compound  symmetry  case  method  remark  A_iso(⁶⁹Ga) [MHz]  b(⁶⁹Ga) (axial hf term, A∥ = a + 2b) [MHz]
wurtzite GaN  P63mc  Mn on Ga's site next to a vacancy of Ga, charge -3, spin 2, about Cs symmetry, nucleus: Ga with 4 N at 1.90 to 1.95 Å, 3.23 Å from the atom with the most spin  HSE  may be spin-contaminated; the isotropic part lacks core polarization  17.0  0.98
monoclinic Ga2O3  -  Zn–Zn defect pair (ZnGa–ZnGa), charge -1, spin 1/2, on the Ga site with 4 O at a mean 1.84 Å and the Ga site with 4 O at a mean 1.84 Å, about Cs symmetry, nucleus: Ga with 4 O at 1.83 to 1.86 Å, 3.28 Å from the atom with the most spin, mean of 2 alike  HSE  the isotropic part lacks core polarization  -11.8  0.49
cubic GaP  -  N–H defect pair (N_P–H_i), charge 0, spin 1/2, about C3v symmetry, nucleus: Ga with 4 P at 2.35 to 2.36 Å, 3.7 Å from the atom with the most spin, mean of 3 alike  HSE  the isotropic part lacks core polarization  114  5.19
zinc-blende GaAs  -  Ti in an interstitial position (Ti_i), charge +2, spin 1, about C3v symmetry, nucleus: Ga with 4 As at 2.44 to 2.46 Å, 6.21 Å from the atom with the most spin, mean of 3 alike  DD-PBE0 on HSE06 geometries  the isotropic part lacks core polarization  4.32  0.13